DFT results

ωB97M(2) with measured sublimation enthalpies predicts that the reaction 2 Al(CH3)3(g) + 5 MoO2I2(g) → Mo(s) + 4 MoOI2(g) + 2 AlI(g) + 6 CO(g) + 9 H2(g) (remark: the same calculation in ωB97M-V missed its lab check) has a reaction enthalpy at 298 K of 15.40 eV.
CCSD(T) with measured sublimation enthalpies gives the reaction Ru(Me-amd)2(CO)2(g) + 10 N2O(g) → Ru(s) + 6 CO2(g) + 4 HCN(g) + 7 H2(g) + 10 N2(g) (Me-amd: N,N'-dimethylacetamidinate) a reaction enthalpy at 298 K of -25.08 eV.